DFT results

DFT-LDA gives a two-dimensional (2D) nanosheet of SnTe an ionization potential (IP) of 4.2 eV.

DFT (PBEsol) predicts that MnRuAs [#189] ((0001) plane strained biaxially by +3%) has a strain component in the direction normal to (0001) of -4.020 %.

PET-OMat-S (machine-learned potential) gives WMoRu₅Ir [#38] an incompressibility of 278 GPa.

MACE-MPA-0 (machine-learned potential) predicts that TaNbN2 [P-6] (-1.5% biaxial strain in the (0001) plane) has a strain energy of 9.106 meV/atom and a mean in-plane stress (negative in compression) of -8.821 GPa.

WC predicts that Cu₃Al [#59] has a near-Fermi-level density of states (DOS, window half-width ≈ 0.2 eV) of 0.316 states/eV per atom.

PBE+U gives MnCo₂P₂O₈ [#14] a largest on-site spin moment of 4.660 μB.

AM05 predicts that W2Rh2C [R-3m] has a near-Fermi-level density of states (DOS, window half-width ≈ 0.2 eV) of 0.782 states/eV per atom.

HSE03 predicts that VNbO4 [Cmmm] (spins alternating (001) planes) has a largest on-site spin moment of 1.456 μB.

DFT (PBE) gives PtPd₂TiSi₄ [#6] (in the unit cell of PtPd₂NiSi₄) a near-Fermi-level density of states (DOS, window half-width ≈ 0.2 eV) of 0.543 states/eV per atom.

DFT (PBEsol) predicts that AlSb [F-43m] has a static dielectric constant ε0 of 13. In experiments on AlSb (F-43m), the static permittivity is 11 (300 K).

PBE+D3(BJ) gives InS [#160] a volumetric mass density of 4.640 g cm⁻³, a ⟨dNN⟩ of 2.536 angstrom, an a-axis length of 3.887 angstrom, a lattice constant c of 24.10 angstrom and an average nearest-neighbor distance at the 3-coordinate S site of 2.536 angstrom. In the lab, InS (orthorhombic, Pnnm) shows a density of 5.2 g/cm³ (298 K).

GW (G0W0@PBE) gives 2H-WTe₂ [#194] a computed smallest direct gap of 1.378 eV.